{"formula": "BiFeB2O6", "sg": "R-3", "case": "on the lattice of YFeB2O6", "xc": "DFT-LDA", "magnetic moment per atom [μB per atom]": 0.50}